Simulation summary

trigonal Ga2B4N5As (space group #156), at 1.5 GPa; revPBE+D3(BJ); DOS near EF (about ±0.4 eV): 0.187 states/eV per atom
tetragonal tantalum digermanide (space group #139), +2% uniaxial strain along [100]; rev-vdW-DF2; softest optical mode frequency at q = 0 (negative if unstable): 146.1 cm⁻¹
La2YLuO6 (space group P3m1); revTPSS (remark: doubtful: it includes the strain energy of another functional's geometry); heat of formation: -3.47 eV per atom
monoclinic ordered YSc0.5Al0.5N2 (space group #10), at 4 GPa; r2SCAN; length of lattice vector a: 5.615 Å; cell length b: 3.240 Å; unit-cell edge length c: 5.646 Å; mass per unit volume: 5.264 g/cm3; mean distance to the closest neighbouring atom: 2.248 Å; minimum first-shell distance around Sc: 2.240 Å
orthorhombic NaFeSnO4 (space group #26); r2SCAN; net magnetization: 0.00 μB/atom
monoclinic ordered GaAs0.25P0.25Sb0.5 (space group #6); PBE; mass per unit volume: 5.032 g/cm3; mean distance to the closest neighbouring atom: 2.489 Å; length of lattice vector a: 5.895 Å; cell length b: 4.187 Å; unit-cell edge length c: 8.401 Å; conventional unit cell angle β: 90.04 degrees
Cu2In3 (space group C2/m), at 7.5 GPa; PET-MAD-S 1.6 (machine-learned potential); volume per atom: 17.5 Å^3/atom
ZrTi3N4 (space group C2/m), +1.5% uniaxial strain along [001], other dimensions held; GFN1-xTB (tight binding); energy relative to the unstrained structure: 2.907 meV atom⁻¹; applied uniaxial stress (σ > 0 for tension): 5.510 GPa